When monoclinic GeSiAs2 (space group P2/m) is calculated with r2SCAN, without spin-orbit coupling, over all directions, the mean electron effective mass is 0.65 electron masses.
We ran r2SCAN on rhombohedral Ti3Ag3C2 (space group R-3m) and found that its density is 7.24 g/cm³, its energy above competing phases is 21 meV/atom, its cohesive energy is 5.27 eV/atom and its states at Fermi level is 0.32 per eV per atom.
We ran r2SCAN on monoclinic CuAuSiTe3 (space group Cm) and found that its net magnetic moment is 0.00 μB per atom.
We ran r2SCAN+rVV10 on orthorhombic CdGa2GeAs4 (space group P2221) and found that its formation energy is -0.26 eV per atom.